At the r2SCAN+rVV10 on rescaled r2SCAN geometries level, boron trapped by the osmium vacancy in OsAl (Pm-3m) (7 Os and 1 Al neighbouring B, after migration of one Al from its own sublattice to that of Os) (remark: not checked against measurements) shows an Eb of interstitial B to the vacancy (no ZPE, Eb > 0 for attraction) of 0.77 eV and an energy released when the vacancy captures an interstitial B atom (positive if exothermic, with r²SCAN zero-point correction) of 0.85 eV.